Computed values

HfTe (P-6m2) / DFT (PBEsol) / formation energy from the elements -0.75 eV atom⁻¹
ordered Mg5.5Zn0.5NO10H7F4 (P1) / r2SCAN+rVV10 / formation energy from the elements -2.13 eV atom⁻¹
CoSnTa2O8 (Cmmm) / r2SCAN+U / formation energy from the elements -2.57 eV atom⁻¹
Ca5Co2Sc2O12 (C2) / r2SCAN+U / formation energy from the elements -2.77 eV atom⁻¹